First-principles data

With PBEsol with the coupling to phonons, we obtain for ScPdCu4 (F-43m) a Sommerfeld coefficient γ of 15.55 mJ/(mol K²). Calculations on Y2ON (I4_1/amd) with PBEsol with the coupling to phonons yield a Sommerfeld coefficient γ of 3.11 mJ/(mol K²).